Compound & Space group & System & Theory & Remark & Surface energy per unit area [J/m²] \\
\hline
Ba$_2$Pt$_3$Ag$_6$Cd$_8$ & R$\bar{3}$m & (10$\bar{1}$1) facet & r2SCAN meta-GGA & - & 0.7 \\
ReAu5Bi3Sb3As6 & P-3 & (2-1-11) surface & r2SCAN meta-GGA & - & 0.4 \\
Co$_2$ZrGe & Fm$\bar{3}$m & (110) facet & r2SCAN meta-GGA & - & 2.0 \\
CsLuAu$_2$Sb$_2$ & P6$_3$/mmc & (0001) facet, another cut of the same face & r2SCAN meta-GGA & - & 0.5 \\
NaSr$_3$SiS$_3$ & P$\bar{1}$ & (1$\bar{1}$0) facet & r2SCAN meta-GGA & - & 0.4 \\
Ta$_2$MnAl$_3$ & P6$_3$/mmc & (11$\bar{2}$0) facet & r2SCAN meta-GGA & - & 2.1 \\
La2Bi & I4/mmm & (001) surface & r²SCAN+rVV10 & - & 0.8 \\
ZrOsIrAl & F-43m & (100) surface & r2SCAN meta-GGA & - & 2.7 \\
Li$_3$VSe$_4$ & I$\bar{4}$2m & (001) facet & r2SCAN meta-GGA & - & 0.1 \\
In2SnBi & P4mm & (113) surface & r²SCAN+rVV10 & - & 0.4 \\
NbWB & Cmcm & (061) facet & r2SCAN meta-GGA & - & 3.6 \\
Na$_2$CuVSe$_4$ & C2 & (001) facet & r²SCAN+rVV10 & - & 0.2 \\
Ba2Nd2Fe4O11 & Cmmm & (110) surface & r²SCAN+U & - & 1.1 \\
CoAl$_3$ & Pnma & (010) facet, NSP calculation & r2SCAN meta-GGA & - & 1.7 \\
Li$_2$TeS$_3$ & P2$_1$/c & (10$\bar{1}$) facet & r2SCAN meta-GGA & - & 0.2 \\
CdZn4Te5 & P3m1 & (11-21) surface & r²SCAN+rVV10 & - & 0.4 \\
Lu$_7$HfW$_{11}$SbO$_{48}$ & P1 & (010) facet & r2SCAN meta-GGA & - & 0.5 \\
Na$_2$Sr$_4$(O$_2$)$_5$ & P$\bar{1}$ & (10$\bar{2}$) facet & r2SCAN meta-GGA & - & 0.4 \\
TaPd9In2 & P4/mmm & (111) surface & r2SCAN meta-GGA & - & 1.8 \\
Cu$_2$SiTe$_3$ & Cc & (100) facet & r2SCAN meta-GGA & may be polar & 0.4 \\
HfCo$_5$ & F$\bar{4}$3m & (210) facet & r2SCAN meta-GGA & - & 2.5 \\
AlBF$_6$ & Fm$\bar{3}$m & (100) facet & r2SCAN meta-GGA & perhaps lowered by a distortion & 0.3 \\
CaNi$_4$Ga$_6$ & P$\bar{6}$m2 & (21$\bar{3}$0) facet, NSP calculation & r2SCAN meta-GGA & - & 1.3 \\
Sr$_2$LaSbS$_2$ & P$\bar{3}$m1 & (01$\bar{1}$3) facet & r²SCAN+rVV10 & - & 0.6 \\
Sn2Nb2O7 & Pc & (100) surface & r2SCAN meta-GGA & may be polar & 0.4 \\
Al15Ti8IrO40 & P1 & (1-10) surface & r2SCAN meta-GGA & - & 1.2 \\
ScW$_2$Mo & P3m1 & (11$\bar{2}$1) facet & r2SCAN meta-GGA & - & 2.8 \\
Nb2WO8 & Pmmn & (001) surface & r²SCAN+rVV10 & - & 0.8 \\
SrAlSi & P$\bar{6}$m2 & (10$\bar{1}$1) facet & r2SCAN meta-GGA & - & 0.7 \\
Y$_2$Pd$_5$Si$_2$ & P4/mmm & (102) facet & r2SCAN meta-GGA & - & 1.6 \\
La$_3$Pd$_4$Zn$_7$ & C2/m & (100) facet & r2SCAN meta-GGA & - & 1.1 \\
α-mercury & R$\bar{3}$m & (10$\bar{1}$4) facet & r²SCAN+rVV10 & - & 0.6 \\